DFT results

compound, space group, theory, bulk modulus B_0 [GPa], expt.
Zr3CuN, "Cmcm, #63", r2SCAN meta-GGA, 153, -
BaCo2Si2, "I4/mmm, #139", r2SCAN meta-GGA, 78, -
BiPd2Te3, "P-3m1, #164", r2SCAN+rVV10, 62, -
Li2CuO2, "Immm, #71", r2SCAN+U, 100, -
Mo4N3, "Imm2, #44", GGA-PBEsol, 364, -
AgSbN2, "I-42d, #122", r2SCAN meta-GGA, 115, -
orthorhombic YNiO3 perovskite, -, r2SCAN meta-GGA, 198, -
ZnInGeAs3, Cm, r2SCAN meta-GGA, 64, -
V3SiC2, "P6_3/mmc, #194", r2SCAN meta-GGA, 237, -
Ta4NiB, "P4/mcc, #124", r2SCAN meta-GGA, 243, -
Nb2InB, "P6_3/mmc, #194", r2SCAN+rVV10, 157, -
KSb2Se4, P-1, r2SCAN+rVV10, 21, -
α-Zn2P2O7, -, r2SCAN meta-GGA, 110, -
HoCoGa3Ge, "I4/mmm, #139", r2SCAN+rVV10, 95, -
ZrHg2, "I4/mmm, #139", r2SCAN meta-GGA, 91, -
AlB2, P6/mmm, r2SCAN meta-GGA, 194, bulk modulus 170 GPa
SrLu2O4, Pnma, r2SCAN meta-GGA, 136, -
Pt3Bi4S2, P31m, r2SCAN+rVV10, 55, -
Na6UMo4O18, "P-1, #2", r2SCAN meta-GGA, 23, -
BaZnGeSe4, "Ama2, #40", r2SCAN meta-GGA, 33, -
YRhSi, Pnma, r2SCAN meta-GGA, 131, -
LaGaSe2, Cmcm, r2SCAN meta-GGA, 59, -
NbMn, Pm-3m, r2SCAN meta-GGA, 232, -
ordered Mg0.5Cd0.5SiP2, "I-4, #82", r2SCAN meta-GGA, 81, -
UOs2Si2, I4/mmm, r2SCAN meta-GGA, 189, -
melilite-type K2CoV2O7, -, r2SCAN+U, 42, -
BiIr2O6, "P-31m, #162", r2SCAN meta-GGA, 146, -
BaCu2O2, "I4_1/amd, #141", r2SCAN meta-GGA, 76, -
In7GaAs8, F-43m, r2SCAN+rVV10, 61, -
Sr2Ga2O5, "Pbca, #61", r2SCAN+rVV10, 88, -
BeTe, "P4/nmm, #129", r2SCAN+rVV10, 24, BeTe (F-43m): bulk modulus 66.8 GPa
HfAu2Zn, "Fm-3m, #225", r2SCAN meta-GGA, 154, -